Calculated properties

r2SCAN+rVV10 run on (001) facet of monoclinic-phase HfO2, fluorinated to 7.6 bridging F per nm², surface Hf atom (bonded to 4 O and 2 F, and to O of the adsorbate; 1.0 Å below the adsorbate-free surface's top heavy atom) beside intact adsorbed H2O, coverage 0.95 × 10¹⁴ cm⁻² (remark: one of several forms of this termination; the surface is metastable, as it has a lower form) finished: shortest Hf–O bond = 1.94 Å, max. Hf-O bond distance = 2.25 Å, shortest Hf–F bond = 2.10 Å, max. Hf-F bond distance = 2.16 Å, bond length between surface Hf and adsorbate O = 2.26 Å
r2SCAN+rVV10 run on amorphous InGaZnO4 with 6.9 OH per nm², band of the antisymmetric Si-C stretch of CH3 bonded to Si (mixed with the rock of CH3 bonded to Si; skeletal bend at Si bonded to two C and two O; one mode per cell) at the reacting site after the step O-H* + O-SiMe2(NMe2)* → (O)2SiMe2* + HNMe2 (earlier: SiMe2(NMe2)2 binds at O-H and loses NMe2 as HNMe2), 1.2 nm² cell (remark: one small patch, and a learned potential made the glass; the product may have lower forms) finished: mean bond distance of the stretching bonds = 1.867 Å, Cartesian interatomic force constant along the bond = 14.7 eV/Å², proportion of the band due to the named motion = 40 %
r2SCAN+rVV10 run on a single Sn adatom on Mg(0001) finished: d(ad–Mg), shortest, most stable site = 2.84 Å, elevation above the unadsorbed surface's outermost atom at the energetically lowest site = 2.05 Å, magnitude of the Hirshfeld atomic spin population N↑ − N↓ of the adatom at the minimum-energy site = 0.00 μ_B
LAK on r2SCAN geometries run on In-Ga-Zn oxide (amorphous, 1:4:1 metal atomic ratio), O atom (bonded to 2 Ga and 1 Zn at 1.85 to 1.99 Å), undefected host, quenched structure no. 3 (remark: such values missed their lab check; a learned potential made the glass) finished: ¹⁷O quadrupolar coupling constant C_Q = 5.34 MHz
DD-PBE0 on HSE06 geometries run on 4H-silicon carbide, Si-on-C antisite defect neighboring a Sc-on-Si substitution (Si_C–Sc_Si), 4H polytype, charge 0, spin 1/2, on the quasi-cubic site of C and the quasi-cubic site of Si, about C3v symmetry, nucleus: Sc with 4 C at 2.07 to 2.28 Å and 4 Si at 2.53 to 2.63 Å, part of the defect, 2.53 Å from the atom with the most spin finished: spin density integrated over the atom's Voronoi cell = 0.164 electrons
rev-vdW-DF2 run on clean rhodium (111) surface, ordered monolayer of the phosphonic acid C7H9O3P (R-PO(OH)2 → RPO3H* + ½ H2, R = benzyl) (remark: this kind of calculation missed its lab check) finished: coverage Γ of lowest E per molecule (tested at 3.22, 4.02 and 4.6) = 3.22 molecules/nm²
r2SCAN on HSE06 geometries run on rutile TiO2 [P42/mnm], F on O's site next to F on O's site, charge +1, spin 1/2, about C1 symmetry, nucleus: O with 3 Ti at 1.88 to 2.03 Å, 2.03 Å from the atom with the most spin (remark: this charge is never the stable one; the sign means little, as η is near 1) finished: CQ(¹⁷O) = 1.13 MHz
PBE0-D3(BJ)/SMD//B3LYP-D4 run on cleavage of the Ge–Ge bond in the Ge cluster model GeH2(GeH3)-GeH3 by aqueous HF2⁻, no additional explicit waters, 1 M etchant, direct pathway without adduct formation (remark: this method missed its lab check; with so few waters the separated reactants lie too high, so the etchant seems too reactive) finished: ΔG of the reactant complex vs. separated reactants (25 °C) = 25.9 kJ/mol, Gibbs energy at 25 °C of transition state 1 (Ge–F formation with Ge–Ge scission) with respect to the infinitely separated reactants = 135.7 kJ/mol, Gibbs free energy change from the separated reactants to the bond-cleaved intermediate bearing a new group on the central atom at 25 °C = 128.8 kJ/mol, ΔG‡(TS2, H transfer) measured from the separated reactants at 25 °C = 132.7 kJ/mol, ΔG of the product complex vs. separated reactants (25 °C) = 53.4 kJ/mol
HSE06-D3(BJ)//r2SCAN+rVV10 run on low-cristobalite SiO2(101) carrying 4.9 single (Q³) SiOH groups per 100 Å², reaction O-H* + Al(OiPr)3 → O-Al(OiPr)2* + iPrOH (first ligand exchange), in-plane supercell area of 1.63 nm² finished: slab ε_LUMO referenced to the vacuum level (after the step, any evolved gas removed) = -1.12 eV
transition-state theory on r2SCAN+rVV10 run on lone Bi ad-atom on Al(110) (remark: this method missed its lab check on barriers) finished: adatom hop rate per path along the easy diffusion direction at 25 °C = 3.3 s⁻¹, adatom hop rate per path along the easy diffusion direction at 100 °C = 670 s⁻¹, adatom hop rate per path along the easy diffusion direction at 250 °C = 290000 s⁻¹, adatom hop rate per path along the easy diffusion direction at 400 °C = 8.3e+06 s⁻¹
harmonic transition-state theory on rev-vdW-DF2 run on H loss from cyclo[CH(SiH2)CHCHCHCH]* to the surface, giving cyclo[CH(SiH)CHCHCHCH]* + H*, on Si/Ti-terminated Ti5Si3(0001) (remark: this method missed its lab check on barriers; the program warned about an electronic state; the barrier may be too low, as DFT didn't follow the whole path) finished: log10 of the rate constant of the forward reaction in s⁻¹ at 200 °C = 6.8, log10 of the rate constant of the forward reaction in s⁻¹ at 300 °C = 8.0, log10 of the rate constant of the forward reaction in s⁻¹ at 400 °C = 8.9, log10 of the reverse rate constant in s⁻¹ at 300 °C, per site at unit coverages = 1.5
transition-state theory on RPBE with r2SCAN+rVV10's prefactor run on single Rh adatom at a close-packed step on vicinal Ag(100) (remark: the same calculation in r2SCAN+rVV10 missed its lab check on barriers; the adatom is metastable, as it's lower once it enters or rearranges the surface; the prefactor is assumed, and may be tenfold off) finished: rate constant k(25 °C) per path for descent of the step by the exchange mechanism = 8.4e+07 s⁻¹, rate constant k(100 °C) per path for descent of the step by the exchange mechanism = 7.2e+08 s⁻¹, rate constant k(250 °C) per path for descent of the step by the exchange mechanism = 8.4e+09 s⁻¹, rate constant k(400 °C) per path for descent of the step by the exchange mechanism = 3.3e+10 s⁻¹